Computed values

Within HSE, a pair made of tantalum on the tin site and gallium on the tin site in rutile SnO2 [P4_2/mnm] (charge +1, spin 1/2, about Cs symmetry, nucleus: Sn with 6 O at 2.00 to 2.19 Å, 2.19 Å from the atom with the most spin) (remark: the isotropic part lacks core polarization) is found to have an isotropic ¹¹⁹Sn hyperfine coupling constant A_iso of 107 MHz and an A_dip(¹¹⁹Sn) (A∥ = A_iso + 2A_dip) of 4.82 MHz.